Simulation summary

DFT-HSE06 gives orthorhombic Sr₂CdO₃ (Immm, orthorhombic) a calculated smallest direct gap of 3.528 eV.